rhombohedral Pb2TmSbO6 (No. 148) was studied in r2SCAN (remark: 4f levels left out), where its gap slope with pressure equals 3.4 meV/GPa, its theoretical gap slope with log volume equals -0.46 eV, its theoretical least direct gap slope with log volume equals -0.46 eV and its hydrostatic bulk modulus equals 136 GPa.
Ba12FeSi3S20 (Pm) was studied in r2SCAN+rVV10, where its gap slope with pressure equals -8.9 meV/GPa, its theoretical gap slope with log volume equals 0.40 eV, its theoretical least direct gap slope with log volume equals 0.37 eV, its log moment slope with log volume equals 0.26 and its hydrostatic bulk modulus equals 45.5 GPa.
Within r2SCAN+rVV10, orthorhombic BiGaS3 (No. 40) is found to have a gap slope with pressure of 1.7 meV/GPa, a theoretical gap slope with log volume of -0.04 eV, a theoretical least direct gap slope with log volume of 2.86 eV and a hydrostatic bulk modulus of 24.1 GPa.
monoclinic Sr2MnWO6 (No. 14) was studied in r2SCAN+U, where its gap slope with pressure equals -49.1 meV/GPa, its theoretical gap slope with log volume equals 6.84 eV, its theoretical least direct gap slope with log volume equals 6.81 eV, its log moment slope with log volume equals 0.11 and its hydrostatic bulk modulus equals 139 GPa.
AgMo3O6(PO4)2 (P21/m) was studied in r2SCAN+U, where its gap slope with pressure equals -21.0 meV/GPa, its theoretical gap slope with log volume equals 1.21 eV, its theoretical least direct gap slope with log volume equals 1.20 eV, its log moment slope with log volume equals 0.08 and its hydrostatic bulk modulus equals 57.5 GPa.
ye'elimite (Ca4Al6O12(SO4)) (I-43m) was studied in r2SCAN, where its gap slope with pressure equals 53.7 meV/GPa, its theoretical gap slope with log volume equals -5.04 eV, its theoretical least direct gap slope with log volume equals -4.55 eV and its hydrostatic bulk modulus equals 93.9 GPa.
Within r2SCAN+U, rhombohedral NiPtO3 (No. 148) is found to have a gap slope with pressure of 10.1 meV/GPa, a theoretical gap slope with log volume of -2.02 eV, a theoretical least direct gap slope with log volume of -1.86 eV, a log moment slope with log volume of 0.03 and a hydrostatic bulk modulus of 201 GPa.
Within r2SCAN+U, triclinic CoAlF6 (No. 2) is found to have a gap slope with pressure of -6.2 meV/GPa, a theoretical gap slope with log volume of 0.22 eV, a log moment slope with log volume of 0.00 and a hydrostatic bulk modulus of 36.2 GPa.
As measured, NiS2 (Pa-3) has a bulk modulus of 109 GPa (vaesite, linear P-V fit to 4 GPa, static compression). Within r2SCAN, cubic NiS2 is found to have a gap slope with pressure of -27.9 meV/GPa, a theoretical gap slope with log volume of 2.62 eV, a theoretical least direct gap slope with log volume of 2.15 eV, a log moment slope with log volume of 0.42 and a hydrostatic bulk modulus of 93.8 GPa.
Within r2SCAN, rhombohedral K2Pt(IO3)6 (No. 148) is found to have a gap slope with pressure of 10.2 meV/GPa, a theoretical gap slope with log volume of -0.29 eV, a theoretical least direct gap slope with log volume of -0.55 eV and a hydrostatic bulk modulus of 28.7 GPa.
Within r2SCAN, orthorhombic LuCuS2 (No. 62) is found to have a gap slope with pressure of -24.5 meV/GPa, a theoretical gap slope with log volume of 1.96 eV, a theoretical least direct gap slope with log volume of 1.23 eV and a hydrostatic bulk modulus of 79.9 GPa.
Within r2SCAN+rVV10, monoclinic Ta2VS6 (No. 8) is found to have a gap slope with pressure of -14.4 meV/GPa, a theoretical gap slope with log volume of 0.52 eV, a log moment slope with log volume of 0.41 and a hydrostatic bulk modulus of 36.0 GPa.
Within r2SCAN+rVV10, orthorhombic ordered CaTe0.8Se0.2 (No. 71) is found to have a gap slope with pressure of -63.9 meV/GPa, a theoretical gap slope with log volume of 2.77 eV, a theoretical least direct gap slope with log volume of 2.01 eV and a hydrostatic bulk modulus of 43.4 GPa.
orthorhombic SrMg14FeO16 (No. 47) was studied in r2SCAN+U, where its gap slope with pressure equals 35.8 meV/GPa, its theoretical gap slope with log volume equals -5.55 eV, its log moment slope with log volume equals 0.03 and its hydrostatic bulk modulus equals 155 GPa.
orthorhombic Ba2OS (No. 31) was studied in r2SCAN+rVV10, where its gap slope with pressure equals -33.4 meV/GPa, its theoretical gap slope with log volume equals 1.75 eV, its theoretical least direct gap slope with log volume equals 1.75 eV and its hydrostatic bulk modulus equals 52.5 GPa.
orthorhombic BiCdS2Cl (No. 62) was studied in r2SCAN, where its gap slope with pressure equals 38.4 meV/GPa, its theoretical gap slope with log volume equals -1.58 eV, its theoretical least direct gap slope with log volume equals -1.58 eV and its hydrostatic bulk modulus equals 41.2 GPa.